r2SCAN+rVV10 gives the etch step *TiI2 + *I → TiI3(g) (the Ti is an adatom, and takes I from the terrace) on Ti(0001) with 0.8 I per nm² on its terrace (1.19 nm² cell) (remark: r2SCAN+rVV10's magnetism here may be an artefact) a r(Ti-I) at the TS, bond formed of 3.21 Å, a Ti-I distance at the transition state, a bond that the reaction breaks, shorter of two of 3.18 Å, a Ti-I distance at the transition state, a bond that the reaction breaks, longer of two of 4.39 Å and a lower bound on ν‡, the imaginary frequency at the saddle point of 28 cm^-1.